r²SCAN molecular dynamics gives one impact of a neutral 5 eV H atom on clean Si(100) surface with the p(2×2) buckled-dimer reconstruction (incident along the normal, on a line that passes 1.79 Å from Si at the top and 0.84 Å from Si 1.4 Å below the top, slab at 0 K, at the moment of the greatest force on the projectile) (remark: the slab is thin for this impact; one trajectory, not a mean) a depth of the projectile (below the host's highest atom, negative above it) of 4.89 Å. ωB97M-V//ωB97X-D3(BJ) gives the gas-phase dissociative ionization e⁻ + Zn(SMe) → Zn⁺ + SMe + 2 e⁻ (remark: not checked against measurements) a thermochemical threshold energy at 0 K of 10.34 eV.